Calculated properties

Crystal	Symmetry	Case	Functional	Result
(110)-oriented Nb$_{4}$Ru$_{5}$Ni surface	C2/m	8.0 Å film	DFT (LDA)	average DOS within approximately ±0.2 eV of the Fermi level 0.894 states/eV per atom
(100)-oriented Rh$_{3}$Ni$_{7}$ surface	C2/m	12.7 Å film	DFT (r2SCAN)	average DOS within approximately ±0.2 eV of the Fermi level 1.184 states/eV per atom; spin polarization near E$_{F}$ -69.77 %; maximum local spin moment 1.092 Bohr magnetons